Calculated properties

We ran r2SCAN on Gd4Ga2O9 in P21/c and found that its free path beyond which half of the heat is carried at 300 K by the Boltzmann equation in r2SCAN is 54.2 nm and its share of the heat-carrying phonons' scattering that is by four-phonon collisions at 300 K by the Boltzmann equation in r2SCAN is 7.0 %.

When InGeSe in R-3m is calculated with r²SCAN+rVV10, the free path beyond which half of the heat is carried at 300 K by the Boltzmann equation in r2SCAN is 92.7 nm and the share of the heat-carrying phonons' scattering that is by four-phonon collisions at 300 K by the Boltzmann equation in r2SCAN is 12.9 %.

We ran r²SCAN+rVV10 on Sc2SiS in Cmcm and found that its free path beyond which half of the heat is carried at 300 K by the Boltzmann equation in r2SCAN is 34.4 nm and its share of the heat-carrying phonons' scattering that is by four-phonon collisions at 300 K by the Boltzmann equation in r2SCAN is 10.1 %.

When pyrite-type RhO2 is calculated with r2SCAN, the free path beyond which half of the heat is carried at 300 K by the Boltzmann equation in r2SCAN is 161.0 nm, the share of the heat-carrying phonons' scattering that is by four-phonon collisions at 300 K by the Boltzmann equation in r2SCAN is 2.0 % and the rise in the lattice thermal conductivity in r2SCAN at 300 K with one isotope of each element is 0.2 %.

When BiCu3Se4 in I-42m is calculated with r²SCAN+rVV10, the free path beyond which half of the heat is carried at 300 K by the Boltzmann equation in r2SCAN is 24.1 nm and the share of the heat-carrying phonons' scattering that is by four-phonon collisions at 300 K by the Boltzmann equation in r2SCAN is 13.0 %.

When Pr2TiO5 in Pnma is calculated with r2SCAN, the free path beyond which half of the heat is carried at 300 K by the Boltzmann equation in r2SCAN is 41.3 nm and the share of the heat-carrying phonons' scattering that is by four-phonon collisions at 300 K by the Boltzmann equation in r2SCAN is 5.5 %.

When Sr2Fe3O3Se2 in Pbam is calculated with r2SCAN, the free path beyond which half of the heat is carried at 300 K by the Boltzmann equation in r2SCAN is 8.7 nm and the share of the heat-carrying phonons' scattering that is by four-phonon collisions at 300 K by the Boltzmann equation in r2SCAN is 16.7 %.

When Y3GaTe2 in Immm is calculated with r2SCAN, the free path beyond which half of the heat is carried at 300 K by the Boltzmann equation in r2SCAN is 32.5 nm and the share of the heat-carrying phonons' scattering that is by four-phonon collisions at 300 K by the Boltzmann equation in r2SCAN is 13.2 %.